Calculated properties

chlorinated monoclinic HfO2(-111), with 2.3 terminal Cl and 6.9 bridging Cl per nm², recoil ejection of HfCl from the surface, kick along the outward normal to the group HfCl as a whole with ligands that it shared with its neighbours, which has 4 Hf-O, 2 Hf-Cl and 2 Cl-Hf bonds to the surface and whose Hf lies 2.16 Å below the highest atom, 1.31 nm² cell at 0 K, one trajectory after a recoil of 22.87 eV, the departing fragment being the kicked atoms with any ligands that hung on them, less any that have broken away | r2SCAN molecular dynamics (remark: may be off, as the trajectory didn't conserve energy well) | KE_⊥ of the departing fragment at 113.14 fs: 2.53 eV | KE_⊥ of the departing fragment at 149.85 fs: 1.70 eV | KE_⊥ of the departing fragment at 191.74 fs: 1.64 eV | KE_⊥ of the departing fragment at 234.13 fs: 1.60 eV | KE_⊥ of the departing fragment at 273.16 fs: 2.14 eV | KE_⊥ of the departing fragment at 316.35 fs: 1.06 eV
Si(100)-(2×1):H with one H per dimer Si atom, recoil ejection of SiH from the surface, kick 50° from the outward normal at a random open azimuth to the group SiH as a whole, which has 3 Si-Si bonds to the surface and whose Si lies 1.39 Å below the highest atom, 1.18 nm² cell at 0 K, one trajectory after a recoil of 10.14 eV, the departing fragment being the kicked atoms with any ligands that hung on them, less any that have broken away | r2SCAN molecular dynamics | KE_⊥ of the departing fragment at 10.08 fs: 3.59 eV | KE_⊥ of the departing fragment at 21.02 fs: 2.41 eV | KE_⊥ of the departing fragment at 36.19 fs: 1.21 eV | KE_⊥ of the departing fragment at 56.91 fs: 0.70 eV | KE_⊥ of the departing fragment at 80.11 fs: 0.73 eV | KE_⊥ of the departing fragment at 105.1 fs: 0.44 eV
clean Al(110) surface after addition of 8.9 Cl/nm², recoil ejection of AlCl2 from the surface, 3.123 eV kick of the AlCl₂ group as a whole away from the surface along its normal, attached through 2 Al-Cl bonds, Al 1.66 Å below the topmost atom, 0.90 nm² cell at 0 K, one trajectory, fragment = kicked atoms with any co-departing ligands, minus dropped ones | r2SCAN molecular dynamics (remark: may be off, as the trajectory didn't conserve energy well) | KE_⊥ of the departing fragment at 22.67 fs: 2.60 eV | KE_⊥ of the departing fragment at 45.73 fs: 1.64 eV | KE_⊥ of the departing fragment at 80.79 fs: 0.65 eV | KE_⊥ of the departing fragment at 131.44 fs: 0.50 eV | KE_⊥ of the departing fragment at 174.29 fs: 0.86 eV | KE_⊥ of the departing fragment at 213.25 fs: 0.89 eV
fluorinated anatase TiO2(101), with 5.2 terminal F and 5.2 bridging F per nm², recoil ejection of TiF from the surface, 24.8 eV recoil along the outward surface normal applied to TiF as a unit, bridging ligands included, 5 Ti-O and 1 F-Ti surface bonds, Ti 2.80 Å beneath the topmost atom, 1.16 nm² supercell, T = 0 K, single MD trajectory, fragment taken as the kicked atoms with any ligands carried along, less any that detached | r2SCAN molecular dynamics | KE_⊥ of the departing fragment at 6.46 fs: 22.67 eV | KE_⊥ of the departing fragment at 13.24 fs: 19.26 eV | KE_⊥ of the departing fragment at 20.48 fs: 15.76 eV | KE_⊥ of the departing fragment at 27.1 fs: 12.95 eV | KE_⊥ of the departing fragment at 35.97 fs: 9.87 eV | KE_⊥ of the departing fragment at 46.32 fs: 7.01 eV
fluorinated monoclinic ZrO₂(001) with 7.5 bridging F per nm², recoil ejection of Zr from the surface, kick along the outward normal to the Zr atom, which has 4 Zr-O and 2 Zr-F bonds to the surface and lies 1.14 Å below the highest atom, 1.07 nm² cell at 0 K, one trajectory after a recoil of 13.94 eV, the departing fragment being the kicked atoms with any ligands that hung on them, less any that have broken away | r2SCAN molecular dynamics | KE_⊥ of the departing fragment at 9.81 fs: 11.80 eV | KE_⊥ of the departing fragment at 21.28 fs: 8.82 eV | KE_⊥ of the departing fragment at 34.53 fs: 6.30 eV | KE_⊥ of the departing fragment at 47.63 fs: 4.45 eV | KE_⊥ of the departing fragment at 68.25 fs: 1.98 eV | KE_⊥ of the departing fragment at 98.56 fs: 0.68 eV
initially bare Mo(110), then modified (added H: 21.5 per nm²), recoil ejection of MoH from the surface, kick along the outward normal to the group MoH as a whole with ligands that it shared with its neighbours, which has 10 Mo-Mo, 3 Mo-H and 1 H-Mo bonds to the surface and whose Mo lies 1.17 Å below the highest atom, 0.84 nm² cell at 0 K, one trajectory after a recoil of 10.29 eV, the departing fragment being the kicked atoms with any ligands that hung on them, less any that have broken away | r2SCAN molecular dynamics | KE_⊥ of the departing fragment at 111.9 fs: 1.47 eV | KE_⊥ of the departing fragment at 145.61 fs: 0.86 eV | KE_⊥ of the departing fragment at 187.99 fs: 0.60 eV
amorphous SiO2 with 4.1 Si-CH3 per nm², recoil ejection of Si(CH3)2 from the surface, kick along the outward normal to the group Si(CH3)2 as a whole, which has 2 Si-O bonds to the surface and whose Si lies 2.64 Å below the highest atom, 1.45 nm² cell at 0 K, one trajectory after a recoil of 15.83 eV, the departing fragment being the kicked atoms with any ligands that hung on them, less any that have broken away | r2SCAN molecular dynamics (remark: a learned potential made the glass) | KE_⊥ of the departing fragment at 72.18 fs: 3.25 eV | KE_⊥ of the departing fragment at 89.35 fs: 1.97 eV | KE_⊥ of the departing fragment at 116.35 fs: 0.85 eV | KE_⊥ of the departing fragment at 150.71 fs: 0.54 eV | KE_⊥ of the departing fragment at 189.79 fs: 0.39 eV | KE_⊥ of the departing fragment at 233.27 fs: 0.36 eV
initially clean MgO(100) in which O is replaced by 2 F, 8.5 per square nanometre, recoil ejection of MgF from the surface, kick along the outward normal to the group MgF as a whole with ligands that it shared with its neighbours, which has 3 Mg-F, 1 Mg-O and 1 F-Mg bonds to the surface and whose Mg is outermost, 1.41 nm² cell at 0 K, one trajectory after a recoil of 9.7 eV, the departing fragment being the kicked atoms with any ligands that hung on them, less any that have broken away | r2SCAN molecular dynamics | KE_⊥ of the departing fragment at 99.52 fs: 0.37 eV
clean Cu(111) surface after addition of 6.1 H/nm², recoil ejection of Cu from the surface, kick along the outward normal to the Cu atom, which has 9 Cu-Cu and 2 Cu-H bonds to the surface and lies 0.94 Å below the highest atom, 0.66 nm² cell at 0 K, one trajectory after a recoil of 5.279 eV, the departing fragment being the kicked atoms with any ligands that hung on them, less any that have broken away | r2SCAN molecular dynamics | KE_⊥ of the departing fragment at 134.28 fs: 0.49 eV | KE_⊥ of the departing fragment at 181.59 fs: 0.25 eV
initially clean Ge(100)-p(2×2) (asymmetric dimers) with 0.8 O/nm² added, recoil ejection of Ge from the surface, kick along the outward normal to the Ge atom, which has 2 Ge-Ge and 1 Ge-O bonds to the surface and lies 0.07 Å below the highest atom, 1.28 nm² cell at 0 K, one trajectory after a recoil of 6.258 eV, the departing fragment being the kicked atoms with any ligands that hung on them, less any that have broken away | r2SCAN molecular dynamics | KE_⊥ of the departing fragment at 14.26 fs: 5.49 eV | KE_⊥ of the departing fragment at 26.61 fs: 4.17 eV | KE_⊥ of the departing fragment at 43.88 fs: 2.49 eV | KE_⊥ of the departing fragment at 67.88 fs: 1.25 eV | KE_⊥ of the departing fragment at 94.88 fs: 1.01 eV | KE_⊥ of the departing fragment at 127.88 fs: 1.19 eV
Si₀.₅Ge₀.₅(100) with OH on each dimer's Si and H on its Ge, alternating sides along the row, recoil ejection of GeH from the surface, 8.597 eV kick of the GeH group as a whole away from the surface along its normal, attached through 3 Ge-Si bonds, Ge 2.14 Å below the topmost atom, 1.22 nm² cell at 0 K, one trajectory, fragment = kicked atoms with any co-departing ligands, minus dropped ones | r2SCAN molecular dynamics | KE_⊥ of the departing fragment at 149.59 fs: 0.60 eV | KE_⊥ of the departing fragment at 193.55 fs: 0.37 eV